Computed values

According to PBEsol+DMFT, Sr₂Fe₂OS₂Cl₂ (No. 139) (ε_[001] = -2%, uniaxial) has a largest screened d-shell local moment in the paramagnetic phase of 3.831 μB and a largest instantaneous d-shell moment m_inst of 3.854 μB.